formula & symmetry & system & functional & remark & result \\
\hline
HfZr₃NbN₅ & No. 107 & neutral Hf-on-Zr antisite (Hf(Zr)) (site 3 of 3), supercell size: 50 atoms & r2SCAN+SOC & doubtful: the cells may differ in a second way, such as a distortion that only some of them made, so their differences needn't come from the stated change & N(E) within ~0.4 eV of E_F 0.289 states/eV per atom \\
MgSn₂HgTe₄ & No. 10 & - & DFT (r2SCAN) & - & N(E) within ~0.4 eV of E_F 0.284 states/eV per atom \\
NbMo₂ReS₈ & No. 25 & neutral Nb-on-Mo antisite (Nb(Mo)) (site 1 of 2), supercell size: 24 atoms & r2SCAN+D3(BJ) & - & N(E) within ~0.4 eV of E_F 0.297 states/eV per atom \\
CsCl-type IrAl & - & Ir-site Pb (Pb(Ir)), 1/16 substitution & DFT (LDA) & - & N(E) within ~0.4 eV of E_F 0.362 states/eV per atom \\
Nb₅Au & No. 65 & - & optB88-vdW & - & N(E) within ~0.4 eV of E_F 0.932 states/eV per atom \\
Ta₂W₂Mo₃P₇ & No. 156 & neutral W-on-Mo antisite (W(Mo)) (site 2 of 3), supercell size: 56 atoms & DFT-PBEsol & doubtful & N(E) within ~0.4 eV of E_F 0.358 states/eV per atom \\
TbNi₄Au & No. 216 & neutral Tb vacancy (V(Tb)), supercell size: 24 atoms & DFT (r2SCAN) & - & N(E) within ~0.4 eV of E_F 1.248 states/eV per atom; spin polarization P close to the Fermi level -70.80 %; net spin magnetic moment per cell 26.4 μB; maximum local spin moment 5.916 μB \\
RuAgO3 & Pmmm & neutral Ru vacancy, 30-atom cell & hybrid DFT (HSE06) & - & N(E) within ~0.4 eV of E_F 0.216 states/eV per atom \\
IrNi₃Ge₂ & No. 26 & neutral Ni vacancy (V(Ni)) (4-fold site), supercell size: 24 atoms & DFT-PBEsol & - & N(E) within ~0.4 eV of E_F 0.460 states/eV per atom \\
Zr₆RuTe₂ & No. 189 & - & rMS-RPBEl & - & N(E) within ~0.4 eV of E_F 0.777 states/eV per atom \\
VRuMo2O10 & P4 & neutral Mo vacancy, 28-atom cell & DFT-PBEsol & - & N(E) within ~0.4 eV of E_F 0.218 states/eV per atom; spin polarization P close to the Fermi level 33.44 %; net spin magnetic moment per cell 1.33 μB; maximum local spin moment 0.226 μB \\
RhZn₂Ga & No. 123 & neutral Ga vacancy (V(Ga)), supercell size: 32 atoms & DFT-PBEsol & - & N(E) within ~0.4 eV of E_F 0.427 states/eV per atom \\
PdCu2Se4 & Imma & neutral Se-on-Pd antisite, 28-atom cell & DFT-PBEsol & - & N(E) within ~0.4 eV of E_F 0.606 states/eV per atom \\
IrRh₂Zn & No. 119 & neutral Ir-on-Rh antisite (Ir(Rh)) (site 1 of 2), supercell size: 32 atoms & optPBE-vdW & - & N(E) within ~0.4 eV of E_F 0.798 states/eV per atom \\
Sr₂IrCdIn & No. 8 & - & DFT (r2SCAN) & - & N(E) within ~0.4 eV of E_F 0.594 states/eV per atom; ΔE_mix vs. C2/m Sr₂IrCd₂ and C2/m Sr₂IrIn₂ 6.387 meV per atom \\
Sn₂Ge₃C & No. 156 & - & DFT-PBEsol & - & N(E) within ~0.4 eV of E_F 0.159 states/eV per atom \\
Ca₄ZnAl & No. 123 & neutral Al-on-Ca antisite (Al(Ca)) (4-fold site), supercell size: 24 atoms & DFT (LDA) & - & N(E) within ~0.4 eV of E_F 0.754 states/eV per atom \\
Pd₄Au & No. 71 & - & DFT-PBEsol & - & N(E) within ~0.4 eV of E_F 1.532 states/eV per atom \\
GeZrSSe3 & P1 & - & rev-vdW-DF2 & - & N(E) within ~0.4 eV of E_F 0.258 states/eV per atom \\
WMn₂ & No. 194 & - & BLYP & - & N(E) within ~0.4 eV of E_F 1.266 states/eV per atom \\
RuCo₇Si₈ & No. 146 & - & DFT-PBEsol & - & N(E) within ~0.4 eV of E_F 0.549 states/eV per atom \\
Ta10Ge5Si & F222 & - & SCAN+rVV10 & - & N(E) within ~0.4 eV of E_F 0.364 states/eV per atom \\
TaRu₃IrCo₃ & No. 115 & neutral Ir vacancy (V(Ir)), supercell size: 32 atoms & DFT-PBEsol & - & N(E) within ~0.4 eV of E_F 1.273 states/eV per atom \\
Ba₂Au₂Al₆Si₃ & No. 107 & Al-site Fe (Fe(Al)) (next to 1 Al and 4 Au), 1/12 substitution & HSEsol & - & N(E) within ~0.4 eV of E_F 0.278 states/eV per atom; spin polarization P close to the Fermi level 1.23 %; net spin magnetic moment per cell 3.518 μB; maximum local spin moment 3.554 μB \\